Simulation summary

When AuGe2Te2 (C2/c) is calculated with r²SCAN+rVV10, the N(EF) is 0.30 per eV per atom.
When V₁₂Co (R-3m, #166) is calculated with r2SCAN, the N(EF) is 0.81 per eV per atom.
When orthorhombic Ba₂EuCu₃O₇ is calculated with r2SCAN, the N(EF) is 0.23 per eV per atom.
When Ti₅GaGe₃ (P6₃/mcm, #193) is calculated with r2SCAN, the N(EF) is 0.60 per eV per atom.
We ran r2SCAN on CoRh₂Ir₈ (C2/m, #12) and found that its N(EF) is 0.97 per eV per atom.
When SrZrPt2Ga2 (P-3m1) is calculated with r2SCAN, the N(EF) is 0.63 per eV per atom.
When Bi2SbTe3 (P-3m1) is calculated with r²SCAN+rVV10, the N(EF) is 0.019 per eV per atom.
We ran r2SCAN on ZrPd₂Pt₅ (Fmmm, #69) and found that its N(EF) is 0.84 per eV per atom.